β-Si3N4 (10-10) surface without adsorbates, surface N atom (bonded to 2 Si, and to W of the adsorbate; level with the adsorbate-free surface's top heavy atom; one of 2 alike) beside reacted WF6 (split into F4W (on N) and 2 × F (on Si)), 0.76 nm⁻² coverage by HSE06 ΔSCF on r²SCAN+rVV10 geometries (remark: its lab check passed, but had no case like this; other products may be lower; less sure, as electrons probably drifted into a level that the hole pulls down) -> N 1s core ionization energy (relative to the vacuum level of the surface with no adsorbate, calibrated using one experimental peak) 403.21 eV, N 1s binding energy shift relative to the substrate peak -0.38 eV
periclase (MgO), gold-on-magnesium substitution, charge 0, spin 1/2, about D4h symmetry, nucleus: Mg with 6 O at 2.04 to 2.11 Å, 4.24 Å from the atom with the most spin, mean of 4 alike by DD-PBE0 on HSE06 geometries -> ²⁵Mg quadrupolar coupling constant C_Q -1.52 MHz, spin-up minus spin-down electron count in the atom's Voronoi cell 0.007 electrons